Simulation summary

| Compound | Space group | Case | experiment | Method | Result |
|---|---|---|---|---|---|
| technetium | Fm$\bar{3}$m | - | Tc (A3, P63/mmc): Debye temperature 411 K; Tc (hcp, P63/mmc): Poisson's ratio 0.31, longitudinal speed of sound 6220 m/s (polycrystal, 298 K), transverse speed of sound 3270 m/s (polycrystal, 298 K) | DFT (LDA) | elastic stiffness coefficient c$_{44}$ 183.7 GPa; Hill-averaged Poisson ratio 0.306; longitudinal sound speed in the polycrystalline material 6.802 km s⁻¹; v$_t$ (polycrystal) 3.599 km s⁻¹; Θ$_D$ (elastic) 498.7 K |
| GaBP$_2$ | P$\bar{4}$m2 | -1% isotropic strain within the (001) plane | - | DFT (PBEsol) | elastic stiffness coefficient c$_{44}$ 99.85 GPa; E$_{strained}$ − E$_{unstrained}$ 2.489 meV per atom; mean biaxial stress (tension positive) -2.395 GPa; Hill-averaged Poisson ratio 0.227; longitudinal sound speed in the polycrystalline material 7.779 km s⁻¹; v$_t$ (polycrystal) 4.626 km s⁻¹ |